DFT results

Crystal  Case  Theory  Remark  Result
aqueous-phase oxidation of Si(OH)F2-CH3 at its Si-C bond by H2O2 with F⁻ anion (cluster model of a low-k organosilicate)  stepwise oxidation by 1 molar preassociated etchant with 3 added explicit waters  ωB97M-V/SMD//B3LYP-D4  this method missed its lab check; probably too high, as this functional overestimates saddles with a long O-O bond  electronic energy of the second transition state relative to the separated reactants, C-O forms, Si-C breaks, O-O breaks and H transfer 78.1 kJ/mol
Zn–Te bond cleavage in Zn(OH)(H2O)2-TeH (a cluster model of ZnTe) by HF in aqueous solution  3 additional explicit H₂O, etchant at 1 mol L⁻¹, path starting with binding of the new group at the metal center  ωB97M-V/SMD//B3LYP-D4  this method missed its lab check; a structure keeps a stray imaginary mode; includes the metal's uptake of water; the metal may hold too few waters  electronic energy of TS2 (Zn-Te bond cleavage) relative to the separated reactants -65.9 kJ/mol